m-HfO₂, pair made of a copper interstitial and substitutional barium on the hafnium site, charge +1, spin 1, about C1 symmetry, nucleus: Hf with 7 O at 2.03 to 2.37 Å, 3.35 Å from the atom with the most spin / PBEsol on HSE06 geometries (remark: hardly checked against measurements for such a metal; the isotropic part lacks core polarization) / isotropic component of the ¹⁷⁷Hf hyperfine tensor: -8.97 MHz / ¹⁷⁷Hf dipolar HFC A_dip (A∥ = A_iso + 2A_dip): 0.19 MHz
hafnium zirconium oxide HfZrO₄ [No. 7], pair made of substitutional tantalum on the hafnium site and substitutional lanthanum on the zirconium site, polar orthorhombic phase, Hf and Zr in alternate (001) planes, charge +1, spin 1/2, about C1 symmetry, nucleus: Hf with 7 O at 2.02 to 2.28 Å, 4.02 Å from the atom with the most spin / PBEsol on HSE06 geometries (remark: a lower, rearranged state exists; the isotropic part lacks core polarization) / isotropic component of the ¹⁷⁷Hf hyperfine tensor: 8.39 MHz / ¹⁷⁷Hf dipolar HFC A_dip (A∥ = A_iso + 2A_dip): 5.36 MHz
monoclinic O₂Zr [No. 14], pair made of substitutional lanthanum on the zirconium site and substitutional hafnium on the zirconium site, charge 0, spin 1/2, about C1 symmetry, nucleus: Hf with 7 O at 2.02 to 2.50 Å, part of the defect, 2.04 Å from the atom with the most spin / r2SCAN on HSE06 geometries (remark: a lower, rearranged state exists; the isotropic part lacks core polarization) / isotropic component of the ¹⁷⁷Hf hyperfine tensor: -18.4 MHz / ¹⁷⁷Hf dipolar HFC A_dip (A∥ = A_iso + 2A_dip): -0.75 MHz
wurtzite AlN, pair made of substitutional zirconium on the aluminum site and substitutional hafnium on the aluminum site, charge 0, spin 1, about Cs symmetry, nucleus: Hf with 5 N at 2.05 to 2.88 Å, part of the defect, 2.84 Å from the atom with the most spin / HSE06 (remark: hardly checked against measurements for such a metal; the ground state is unsure; the orbital term is left out, and may be large; the isotropic part lacks core polarization) / isotropic component of the ¹⁷⁷Hf hyperfine tensor: 15.4 MHz / ¹⁷⁷Hf dipolar HFC A_dip (A∥ = A_iso + 2A_dip): -5.67 MHz
α-Al₂O₃ [No. 167], pair made of a vacant oxygen site and substitutional hafnium on the aluminum site, charge 0, spin 1/2, about C1 symmetry, nucleus: Hf with 5 O at 2.02 to 2.34 Å, part of the defect and with the most spin / HSE06 (remark: hardly checked against measurements for such a metal; the orbital term is left out, and may be large; the isotropic part lacks core polarization) / isotropic component of the ¹⁷⁷Hf hyperfine tensor: 8.40 MHz / ¹⁷⁷Hf dipolar HFC A_dip (A∥ = A_iso + 2A_dip): -18.9 MHz
HfO₄Si [No. 141], pair made of substitutional fluorine on the oxygen site and substitutional aluminum on the silicon site, charge -1, spin 1/2, about Cs symmetry, nucleus: Hf with 7 O at 2.14 to 2.32 Å and 1 F at 2.23 Å, with the most spin / HSE06 (remark: hardly checked against measurements for such a metal; this charge is never the stable one; the orbital term is left out, and may be large; the isotropic part lacks core polarization) / isotropic component of the ¹⁷⁷Hf hyperfine tensor: -145 MHz / ¹⁷⁷Hf dipolar HFC A_dip (A∥ = A_iso + 2A_dip): -20.1 MHz
beta-N₄Si₃, pair made of substitutional hafnium on the silicon site and substitutional germanium on the silicon site, charge -1, spin 1/2, about C1 symmetry, nucleus: Hf with 5 N at 2.00 to 2.66 Å, part of the defect and with the most spin / HSE06 (remark: hardly checked against measurements for such a metal; this charge is never the stable one; the orbital term is left out, and may be large; the isotropic part lacks core polarization) / isotropic component of the ¹⁷⁷Hf hyperfine tensor: 36.1 MHz / ¹⁷⁷Hf dipolar HFC A_dip (A∥ = A_iso + 2A_dip): 16.0 MHz